DFT results

According to EAM (force field), Fe<sub>2</sub>NiPt<sub>5</sub> [I4/mmm] has a bulk modulus B of 242 GPa.

According to PBEsol, Cs₂PtCl₅F [I4mm, #107] has a bulk modulus B of 11 GPa.

At the MACE-MPA-0 (machine-learned potential) level, zinc-blende tin carbide shows a bulk modulus B of 134 GPa.

At the r²SCAN level, InAlGaAs<sub>3</sub> [C222<sub>1</sub>] shows a bulk modulus B of 68 GPa.

According to PET-OMat-S+D3(BJ) (machine-learned potential), Na<sub>4</sub>MgTe<sub>2</sub>Cl<sub>2</sub> [I4/mmm] has a bulk modulus B of 32 GPa.

According to rigid-ion Morse (force field), scandium aluminate [R3c] has a bulk modulus B of 212 GPa. When ScAlO3 (orthorhombic perovskite, Pnma) is measured, the bulk modulus is 218 GPa (298 K).

At the MACE-MPA-0+D3(BJ) (machine-learned potential) level, In<sub>3</sub>GaAs<sub>3</sub>P [Amm2] shows a bulk modulus B of 60 GPa.

According to MACE-MPA-0 (machine-learned potential), Co<sub>2</sub>PdNi<sub>2</sub> [I4mm] has a bulk modulus B of 200 GPa.

At the MACE-MPA-0+D3(BJ) (machine-learned potential) level, CdHgZn<sub>2</sub>S<sub>4</sub> [Pm] shows a bulk modulus B of 65 GPa.

At the PBEsol level, Sn<sub>2</sub>GeSi<sub>2</sub> [Imm2] shows a bulk modulus B of 61 GPa.

According to PBEsol, AlGaNP [P3m1] has a bulk modulus B of 110 GPa.

At the PBEsol level, SrZrPd<sub>2</sub>Sb<sub>2</sub> [R3m] shows a bulk modulus B of 74 GPa.

At the PET-MAD-S 1.6 (machine-learned potential) level, Mg5Al3 [C2] shows a bulk modulus B of 51 GPa.

According to PET-OMat-S (machine-learned potential), HfTaNbC3 [I4mm] has a bulk modulus B of 275 GPa.

According to r²SCAN, LaRu<sub>3</sub>B<sub>2</sub> [P6/mmm] has a bulk modulus B of 222 GPa.

According to PET-MAD-S 1.6 (machine-learned potential), WMoSi<sub>4</sub> [Cmme] has a bulk modulus B of 196 GPa.

At the PBE+D3(BJ) level, Zn3CdCl6Br2 [P3m1] shows a bulk modulus B of 23 GPa.

According to PBEsol, cubic perovskite calcium tin oxide [Pm-3m] has a bulk modulus B of 162 GPa. When CaSnO3 (Pnma) is measured, the bulk modulus is 163 GPa.

According to PET-MAD-S 1.6 (machine-learned potential), Al3GaPBi2Sb [Cm] has a bulk modulus B of 53 GPa.

At the MACE-MPA-0 (machine-learned potential) level, MgZnSi<sub>2</sub>O<sub>6</sub> [Cm] shows a bulk modulus B of 77 GPa.

According to PET-MAD-S 1.6 (machine-learned potential), AlIn<sub>2</sub>Ga<sub>3</sub>P<sub>6</sub> [Cm] has a bulk modulus B of 73 GPa.

According to PET-OMat-S+D3(BJ) (machine-learned potential), K8SeS3 [Pm-3m] has a bulk modulus B of 19 GPa.

At the PBEsol level, Ba<sub>2</sub>HF<sub>3</sub> [R3m] shows a bulk modulus B of 53 GPa.

According to PBEsol, MgHgSeTe [R3m] has a bulk modulus B of 42 GPa.